Simulation summary

* zincblende MgSe: MS1 atomic volume 26.6 Å³ per atom
* Mg$_{3}$HgTe$_{2}$Se$_{2}$ (space group Cmm2): WC atomic volume 30.5 Å³ per atom